First-principles data

r²SCAN run on Mg₁₇Al₁₁Sn (Cm, no. 8) finished: shear modulus G = 26 GPa, E = 67 GPa
r²SCAN run on ThRh₂Si₂ (I4/mmm, no. 139) finished: shear modulus G = 97 GPa, E = 246 GPa
r²SCAN run on MnPt (P4/mmm) finished: shear modulus G = 95 GPa, E = 242 GPa
r²SCAN run on orthorhombic Sr₂Ge finished: shear modulus G = 18 GPa, E = 45 GPa
r2SCAN+rVV10 run on Hf₅AgSn₃ (P6₃/mcm, no. 193) finished: shear modulus G = 63 GPa, E = 163 GPa
r2SCAN+rVV10 run on Sc₅Se₄S (R3̄m, no. 166) finished: shear modulus G = 49 GPa, E = 125 GPa
r2SCAN+rVV10 run on GeSeS (P21/c) finished: shear modulus G = 8 GPa, E = 21 GPa
r²SCAN run on Eu₃CdO (Pm3̄m, no. 221) finished: shear modulus G = 27 GPa, E = 67 GPa
r²SCAN run on Ta₂CN (P4/mmm, no. 123) finished: shear modulus G = 191 GPa, E = 484 GPa
r²SCAN run on orthorhombic Y2W3O12 (Pbcn) finished: shear modulus G = 17 GPa, E = 44 GPa
r²SCAN run on Hf₂TiC₂ (C2/m, no. 12) finished: shear modulus G = 123 GPa, E = 298 GPa
r²SCAN run on Sr₅Rh₁₄B₁₀ (Fmmm, no. 69) finished: shear modulus G = 98 GPa, E = 250 GPa
r2SCAN+rVV10 run on Zr₆FeAl₂ (P6̄2m, no. 189) finished: shear modulus G = 53 GPa, E = 136 GPa
GGA-PBEsol run on Zr₆Sb₂N (C2/m, no. 12) finished: shear modulus G = 60 GPa, E = 157 GPa
r2SCAN+D4 run on Zn₈MoP₈Se₇S₁₆ (Cm, no. 8) finished: shear modulus G = 11 GPa, E = 29 GPa
r²SCAN run on Li₂GaBO₄ (I4̄, no. 82) finished: shear modulus G = 71.1 GPa, E = 179 GPa
r²SCAN run on CeSi₂ (I4₁/amd, no. 141) finished: shear modulus G = 38 GPa, E = 98 GPa
r²SCAN run on Nb₄VSi₃ (I4/mcm, no. 140) finished: shear modulus G = 118 GPa, E = 296 GPa
r²SCAN run on MnPd₈Te₂ (C2/m, no. 12) finished: shear modulus G = 23 GPa, E = 65 GPa
r²SCAN run on GaGeTe (R3̄m, no. 166) finished: shear modulus G = 17 GPa, E = 41 GPa
r²SCAN run on Cu₂HgSiSeS₃ (Cm, no. 8) finished: shear modulus G = 29 GPa, E = 77 GPa
r²SCAN run on CaGe₃ (I4/mmm, no. 139) finished: shear modulus G = 35 GPa, E = 86 GPa
r²SCAN run on Pt₅Zn₆ (Immm, no. 71) finished: shear modulus G = 42 GPa, E = 116 GPa
r2SCAN+rVV10 run on CaZnO₂ (Pnma, no. 62) finished: shear modulus G = 67 GPa, E = 170 GPa
r²SCAN run on Rb₂SnO₃ (Cmcm, no. 63) finished: shear modulus G = 18 GPa, E = 48 GPa
r²SCAN run on Ag₁₃In₂ (P1̄, no. 2) finished: shear modulus G = 26 GPa, E = 73 GPa
r²SCAN run on Zn₁₅RhO₁₆ (Cm, no. 8) finished: shear modulus G = 39 GPa, E = 106 GPa
r2SCAN+rVV10 run on HgCdSn2Sb4 (I-4) finished: shear modulus G = 20 GPa, E = 53 GPa
r2SCAN+rVV10 run on Ag₈Cd₄CoSn₃Se₁₂S₄ (Cm, no. 8) finished: shear modulus G = 11 GPa, E = 32 GPa
r2SCAN+rVV10 run on MgCd₃Te₄ (P4̄m2, no. 115) finished: shear modulus G = 13 GPa, E = 36 GPa
r²SCAN run on Ti₆GaC₄ (Pmmn, no. 59) finished: shear modulus G = 137 GPa, E = 327 GPa
r2SCAN+rVV10 run on K₃AsSe₃ (P2₁3, no. 198) finished: shear modulus G = 9 GPa, E = 23 GPa